pristine tungsten (110) substrate, surface W atom (bonded to 10 W, and to F of the adsorbate; 0.1 Å above the adsorbate-free surface's top heavy atom; one of 4 alike) beside reacted CF3 (split into CF (on W) and 2 × F (on W)), coverage = 0.88/nm2 / r²SCAN+rVV10 (remark: other products may be lower) / length of the shortest tungsten–tungsten bond 2.65 angstrom / longest W–W bond length 3.22 angstrom / tungsten–fluorine bond distance to the adsorbate 2.12 angstrom